1. amorphous In-Ga oxide (In:Ga = 2:1), In atom (bonded to 5 O; 3.83 Å from the defect) at an O vacancy (charge +2; the missing O was bonded to 2 In and 1 Ga; nearest metals Ga at 2.1 Å, In at 2.3 Å, In at 2.4 Å, In at 3.4 Å and In at 3.6 Å): r2SCAN meta-GGA (remark: not checked against measurements; a learned potential made the glass; without the cell's charged background, about 0.2 eV higher per unit of positive charge; with the core hole its sign may differ) initial-state In 1s binding energy relative to the average for indium in the defect-free film -0.38 eV, defect-induced initial-state shift in the In 1s binding energy of the same atom -0.01 eV
2. non-crystalline In-Zn oxide of metal composition In:Zn = 5:1, In atom (neighbours O at 2.05, 2.05, 2.06 and 2.18 Å; nearest metal In at 3.16 Å; 2.43 Å from the defect) at an O vacancy (charge +2; the missing O was bonded to 4 In; nearest metals In at 2.4 Å, In at 2.4 Å, In at 2.5 Å, In at 2.6 Å and Zn at 3.7 Å): r2SCAN meta-GGA (remark: not checked against measurements; a learned potential made the glass; without the cell's charged background, about 0.2 eV higher per unit of positive charge; with the core hole its sign may differ) initial-state In 1s binding energy relative to the average for indium in the defect-free film 0.82 eV, defect-induced initial-state shift in the In 1s binding energy of the same atom 0.71 eV
3. amorphous In-Ga-Zn oxide (In:Ga:Zn = 1:4:1), In atom (bonded to 5 O; 3.30 Å from the defect) at an O vacancy holding two H (charge 0; as two H on metals; the missing O was bonded to 1 In, 1 Ga and 2 Zn; nearest metals Zn at 1.9 Å, Zn at 2.0 Å, In at 2.2 Å, Ga at 2.3 Å and Ga at 3.6 Å): r2SCAN meta-GGA (remark: not checked against measurements; a learned potential made the glass; includes a lasting rearrangement of the glass; with the core hole its sign may differ) initial-state In 1s binding energy relative to the average for indium in the defect-free film -0.23 eV, defect-induced initial-state shift in the In 1s binding energy of the same atom 0.10 eV
4. amorphous In2O3 (a-In2O3), In atom (bonded to 6 O; 3.15 Å from the defect) at interstitial H (charge +1; as a hydroxyl; nearest metals In at 2.5 Å, In at 2.6 Å, In at 2.7 Å, In at 2.8 Å and In at 2.9 Å): r2SCAN meta-GGA (remark: not checked against measurements; a learned potential made the glass; without the cell's charged background, about 0.2 eV higher per unit of positive charge; with the core hole its sign may differ) initial-state In 1s binding energy relative to the average for indium in the defect-free film 0.30 eV, defect-induced initial-state shift in the In 1s binding energy of the same atom 0.16 eV
5. non-crystalline In-Ga oxide of metal composition In:Ga = 3:1, In atom (bonded to 5 O; 2.61 Å from the defect) at an O vacancy (charge +2; the missing O was bonded to 3 In and 1 Ga; nearest metals In at 2.0 Å, In at 2.0 Å, Ga at 2.2 Å, In at 2.6 Å and Ga at 3.7 Å): r2SCAN meta-GGA (remark: not checked against measurements; a learned potential made the glass; without the cell's charged background, about 0.2 eV higher per unit of positive charge; with the core hole its sign may differ) initial-state In 1s binding energy relative to the average for indium in the defect-free film 0.24 eV, defect-induced initial-state shift in the In 1s binding energy of the same atom 0.00 eV
6. amorphous In-Ga oxide (In:Ga = 1:2), In atom (bonded to 5 O; 3.90 Å from the defect) at an O vacancy (charge 0; the missing O was bonded to 3 Ga; nearest metals Ga at 1.5 Å, In at 2.2 Å, Ga at 2.8 Å, Ga at 2.9 Å and Ga at 3.4 Å): r2SCAN meta-GGA (remark: not checked against measurements; a learned potential made the glass; with the core hole its sign may differ) initial-state In 1s binding energy relative to the average for indium in the defect-free film 0.24 eV, defect-induced initial-state shift in the In 1s binding energy of the same atom 0.02 eV
7. amorphous In-Ga-Zn-O (In:Ga:Zn = 10:1:1), In atom (bonded to 5 O; 2.98 Å from the defect) at an O vacancy holding two H (charge 0; as two H on metals; the missing O was bonded to 2 In and 1 Ga; nearest metals In at 1.8 Å, In at 2.1 Å, Ga at 2.9 Å, In at 3.2 Å and In at 3.5 Å): r2SCAN meta-GGA (remark: not checked against measurements; a learned potential made the glass; with the core hole its sign may differ) initial-state In 1s binding energy relative to the average for indium in the defect-free film 0.04 eV, defect-induced initial-state shift in the In 1s binding energy of the same atom -0.01 eV
8. amorphous In-Ga-Zn-O (In:Ga:Zn = 2:3:1), In atom (neighbours O at 2.18, 2.21, 2.23, 2.29 and 2.43 Å; H at 1.72 Å; nearest metal Ga at 3.04 Å; 1.72 Å from the defect) at interstitial H (charge -1; as H on metal; nearest metals In at 1.7 Å, In at 3.0 Å, Ga at 3.1 Å, Ga at 3.3 Å and Ga at 3.6 Å): r2SCAN meta-GGA (remark: not checked against measurements; a learned potential made the glass; usually not the lowest form at this charge; without the cell's charged background, about 0.2 eV higher per unit of positive charge; with the core hole its sign may differ) initial-state In 1s binding energy relative to the average for indium in the defect-free film -0.10 eV, defect-induced initial-state shift in the In 1s binding energy of the same atom -0.72 eV